rev-vdW-DF2 predicts that the surface reaction SiH4* → SiH3* + H* over Si-terminated CoSi2(111) with a preadsorbed cyclopentadienyl density of 4.0 per nm² (1.49 nm² cell) (remark: this method missed its lab check on clean surfaces' barriers; the layer has a lower arrangement that the search missed; the barrier may be too high, as the path starts above the reactants' lowest state; the saddle has no imaginary mode on a rigid slab; the layer rearranges into a higher form than its reference, and a lower one may exist; DFT didn't follow the whole path) has an activation energy from the adsorbed reactant of 0.55 eV and an apparent activation energy relative to the gas-phase reactant of 0.28 eV. DFT-PBEsol gives the band of the O-H stretch of OH bonded to Hf and Si (one mode per cell) at the reacting site before the step Hf-O-H* + Hf(NMe2)4 → Hf-O-Hf(NMe2)3* + HNMe2 (earlier: HfCl4 binds at O-H and loses Cl as HCl, then H2O replaces the grafted group's Cl with OH, releasing HCl (three times)) on α-cristobalite SiO2(101) slab bearing 4.9 single silanols (≡Si-OH) per square nanometer of surface (1.6 nm² cell) (remark: not checked against measurements; rough, from few k-points) an IR intensity per cell summed over both in-plane directions of 170 km/mol. DFT-HSE06 gives monoclinic (P21/c) ZrO2 with Mg on 3.12% of the cation sites, compensating vacancies on 1.56% of the O sites and uncompensated vacancies on 3.12% of the O sites (stress-free, one quasi-random Zr31MgO61 cell) (remark: not checked against measurements) a theoretical energy gap (counting any defect levels) of 1.6 eV. r²SCAN+rVV10 gives the reaction N-H* + SiH2Cl2 → N-SiH2Cl* + HCl (first ligand exchange) on Si(100)-(2×1), with one NH2 and one H on each dimer, and every NH2 on the same side of the row (1.18 nm² cell) (remark: this method missed its lab check on barriers; a barrierless path may exist; a lower path may exist; the saddle covers only part of the step) an activation barrier from the adsorbed state of 0.23 eV.